When brownmillerite-type Sr2In2O5 is calculated with DFT-r2SCAN, the theoretical gap's slope with the logarithm of the volume is -1.41 eV, the gap's slope with pressure is 12.8 meV per GPa and the theoretical least direct gap's slope with the logarithm of the volume is -1.41 eV.